crystal	space group	case	theory	shortest Re–N separation, defect charge +2 [Å]	Re dopant offset from the lattice site at q = +2 [Å]	shortest Re–N separation, defect charge +1 [Å]	Re dopant offset from the lattice site at q = +1 [Å]	shortest Re–N separation, defect charge 0 [Å]	Re dopant offset from the lattice site at q = 0 [Å]
Si₂CN₄	Aea2	substitutional Re impurity at the Si site	r²SCAN	1.84	0.13	1.86	0.21	1.89	0.28